DFT results

When manganese diselenide (Cmce) is calculated with r2SCAN+rVV10, the wavelength (dip in reflectance) is 540 nm and the reflectance (dip in reflectance) is 41 %.
We ran DFT (r2SCAN) on CaMg3Zn8 (R3m) and found that its wavelength (dip in reflectance) is 620 nm and its reflectance (dip in reflectance) is 74 %.
When HfPdAu4 (C2/m) is calculated with DFT (r2SCAN), the wavelength (dip in reflectance) is 480 nm and the reflectance (dip in reflectance) is 47 %.
When Sb5Se8 (F-43m) is calculated with r2SCAN+rVV10, the wavelength (dip in reflectance) is 720 nm and the reflectance (dip in reflectance) is 35 %.
We ran DFT (r2SCAN) on NaSrB12 (Fm-3m) and found that its wavelength (dip in reflectance) is 680 nm and its reflectance (dip in reflectance) is 2 %.
When PaRh3H (Pm-3m) is calculated with DFT (r2SCAN), the wavelength (dip in reflectance) is 620 nm and the reflectance (dip in reflectance) is 38 %.
We ran DFT (r2SCAN) on BaMg2Zn (R3m) and found that its wavelength (dip in reflectance) is 610 nm and its reflectance (dip in reflectance) is 48 %.
We ran DFT (r2SCAN) on Sc4AuSiN (Cmcm) and found that its wavelength (dip in reflectance) is 740 nm and its reflectance (dip in reflectance) is 44 %.
We ran DFT (r2SCAN) on Bi2HgNpO8 (Cmmm) and found that its wavelength (dip in reflectance) is 620 nm and its reflectance (dip in reflectance) is 17 %.
We ran DFT (r2SCAN) on TiRhPtIn (I-4m2) and found that its wavelength (dip in reflectance) is 490 nm and its reflectance (dip in reflectance) is 50 %.
When PtZnAl4 (I41/amd) is calculated with DFT (r2SCAN), the wavelength (dip in reflectance) is 560 nm and the reflectance (dip in reflectance) is 34 %.
When YInSi (Cmcm) is calculated with DFT (r2SCAN), the wavelength (dip in reflectance) is 420 nm and the reflectance (dip in reflectance) is 50 %.
We ran DFT (r2SCAN) on Dy (Im-3m) and found that its wavelength (dip in reflectance) is 690 nm and its reflectance (dip in reflectance) is 44 %.
We ran DFT (r2SCAN) on Ca3Hg2In (P4/mmm) and found that its wavelength (dip in reflectance) is 490 nm and its reflectance (dip in reflectance) is 51 %.
We ran DFT (r2SCAN) on CaTaRh2 (P4/mmm) and found that its wavelength (dip in reflectance) is 610 nm and its reflectance (dip in reflectance) is 42 %.
We ran DFT (r2SCAN) on YNiGaAl3 (Cmcm) and found that its wavelength (dip in reflectance) is 600 nm and its reflectance (dip in reflectance) is 55 %.
When ZrCuGaGe (P4/nmm) is calculated with DFT (r2SCAN), the wavelength (dip in reflectance) is 570 nm and the reflectance (dip in reflectance) is 43 %.
When Mg3Pt12Si (P4/mmm) is calculated with DFT (r2SCAN), the wavelength (dip in reflectance) is 700 nm and the reflectance (dip in reflectance) is 59 %.
We ran DFT (r2SCAN) on Ru4InSn6 (I-42m) and found that its wavelength (dip in reflectance) is 720 nm and its reflectance (dip in reflectance) is 43 %.
When La2TaNbN5 (Cmc21) is calculated with DFT (r2SCAN), the wavelength (dip in reflectance) is 730 nm and the reflectance (dip in reflectance) is 19 %.
When inverse Heusler Mn2NiGa (F-43m) is calculated with DFT (r2SCAN), the wavelength (dip in reflectance) is 540 nm and the reflectance (dip in reflectance) is 41 %.
We ran DFT (r2SCAN) on WPt3 (I4/mmm) and found that its wavelength (dip in reflectance) is 660 nm and its reflectance (dip in reflectance) is 55 %.
When NiIrSe4 (P2/m) is calculated with r2SCAN+rVV10, the wavelength (dip in reflectance) is 410 nm and the reflectance (dip in reflectance) is 38 %.
When ZrNiPdZn (F-43m) is calculated with DFT (r2SCAN), the wavelength (dip in reflectance) is 690 nm and the reflectance (dip in reflectance) is 37 %.
We ran DFT (r2SCAN) on BaMgPt2Ga (I-4m2) and found that its wavelength (dip in reflectance) is 480 nm and its reflectance (dip in reflectance) is 41 %.
When Mg5PdAg6 (Immm) is calculated with DFT (r2SCAN), the wavelength (dip in reflectance) is 520 nm and the reflectance (dip in reflectance) is 62 %.
When FeCo5 (P-3m1) is calculated with DFT (r2SCAN), the wavelength (dip in reflectance) is 580 nm and the reflectance (dip in reflectance) is 47 %.
When C14 MgCo2 (P63/mmc) is calculated with DFT (r2SCAN), the wavelength (dip in reflectance) is 580 nm and the reflectance (dip in reflectance) is 60 %.
We ran DFT (r2SCAN) on Hf3Zn4Al2 (C2/m) and found that its wavelength (dip in reflectance) is 420 nm and its reflectance (dip in reflectance) is 43 %.
When Ba2BiZnO6 (Fm-3m) is calculated with DFT (r2SCAN), the wavelength (dip in reflectance) is 660 nm and the reflectance (dip in reflectance) is 8 %.
We ran DFT (r2SCAN) on nickel monoaluminide (C2/m) and found that its wavelength (dip in reflectance) is 570 nm and its reflectance (dip in reflectance) is 39 %.
When Zr3TiSb2P2 (P3m1) is calculated with DFT (r2SCAN), the wavelength (dip in reflectance) is 490 nm and the reflectance (dip in reflectance) is 44 %.